Calculated properties

Calculations on Au1 Br1 Cs2 I6 [I4/mmm] with r²SCAN+rVV10 yield a nearest neighbours (Au–I) of 2.66 Å, a nearest neighbours (I–Br) of 2.77 Å and a nearest neighbours (Cs–I) of 4.24 Å.

With r2SCAN, we obtain for SrLaIn6 [P4/mmm] a nearest neighbours (In–In) of 3.38 Å, a nearest neighbours (La–In) of 3.38 Å and a nearest neighbours (Sr–In) of 3.39 Å.